We ran HSE06 on Sc on Si's site next to Ti on Si's site in 4H-SiC in P63mc (4H polytype, charge 0, spin 1/2, on the quasi-cubic site of Si and the quasi-cubic site of Si, about C1 symmetry, nucleus: Ti with 4 C at 1.93 to 2.02 Å, part of the defect, 5.13 Å from the atom with the most spin) (remark: transition-metal guests' couplings missed their lab check) and found that its ⁴⁷Ti principal hyperfine coupling constant (smallest in magnitude) is 0.00 MHz, its principal titanium-47 hyperfine parameter of intermediate magnitude is 0.03 MHz, its ⁴⁷Ti hyperfine matrix eigenvalue with the largest absolute value is 0.12 MHz and its core contribution to A_iso(⁴⁷Ti) is -0.12 MHz. When La on Zr's site next to Ti on Zr's site in monoclinic ZrO2 in P21/c (charge 0, spin 1/2, about C1 symmetry, nucleus: Ti with 6 O at 1.85 to 2.14 Å, part of the defect, 2.89 Å from the atom with the most spin) is calculated with HSE06 (remark: transition-metal guests' couplings missed their lab check; a lower, rearranged state exists), the ⁴⁷Ti principal hyperfine coupling constant (smallest in magnitude) is 1.42 MHz, the principal titanium-47 hyperfine parameter of intermediate magnitude is 1.75 MHz, the ⁴⁷Ti hyperfine matrix eigenvalue with the largest absolute value is 1.90 MHz and the core contribution to A_iso(⁴⁷Ti) is -0.80 MHz.